DFT results

Calculations on an In atom (bonded to 5 O at 2.00 to 2.32 Å) in amorphous InGaZnO_x (In/Ga/Zn molar ratio 3/2/1) (defect-free, quenched sample 5) with HSE06 on r2SCAN geometries (remark: such values missed their lab check, which had only other elements; a learned potential made the glass) yield a ¹¹⁵In nuclear quadrupole coupling constant (C_Q) of -309 MHz.
With HSE06 on r2SCAN geometries, we obtain for an In atom (bonded to 5 O at 2.05 to 2.23 Å) in amorphous In-Ga-O with In:Ga = 2:1 (defect-free, quenched sample 6) (remark: such values missed their lab check, which had only other elements; a learned potential made the glass; the sign means little, as η is near 1) a ¹¹⁵In nuclear quadrupole coupling constant (C_Q) of 278 MHz.
Calculations on an In atom (bonded to 5 O; 3.73 Å from the defect) at interstitial H (charge -1; as a hydroxyl; nearest metals In at 2.3 Å, In at 2.4 Å, In at 2.7 Å, In at 2.9 Å and In at 2.9 Å) in amorphous In-Ga-O with In:Ga = 3:1 with r²SCAN (remark: such values missed their lab check, which had only other elements; a learned potential made the glass; metals trap two of the electrons, and in HSE06 such forms are almost never as stable as charge +1) yield a ¹¹⁵In nuclear quadrupole coupling constant (C_Q) of 285 MHz and an electric-field-gradient (EFG) asymmetry η of 0.58.
With r²SCAN, we obtain for an In atom (bonded to 5 O at 2.03 to 2.29 Å) in amorphous In-Zn oxide (In:Zn = 5:1) (defect-free, quenched sample 3) (remark: such values missed their lab check, which had only other elements; a learned potential made the glass) a ¹¹⁵In nuclear quadrupole coupling constant (C_Q) of -407 MHz and an electric-field-gradient (EFG) asymmetry η of 0.53.
With r²SCAN, we obtain for an In atom (bonded to 6 O at 2.13 to 2.30 Å) in amorphous In-Zn-O with In:Zn = 2:1 (defect-free, quenched sample 5) (remark: such values missed their lab check, which had only other elements; a learned potential made the glass) a ¹¹⁵In nuclear quadrupole coupling constant (C_Q) of -111 MHz and an electric-field-gradient (EFG) asymmetry η of 0.82.